Simulation summary

Q: What does GGA-PBEsol give for the point defect Pd_Pt in Cu3NiPt2 [No. 12] (1 in 12)?
A: The density of electronic states g(E) within roughly 0.4 eV on either side of the Fermi level is 0.719 states/eV per atom.

Task: estimate the r²SCAN result for the (010) surface of AgSn5 [Cmmm] (22.0 Å film).
Answer: average nearest-neighbor distance 3.103 Å, z_max − z_min of the slab's atomic positions 19.58 Å and minimum nearest-neighbour distance 2.996 Å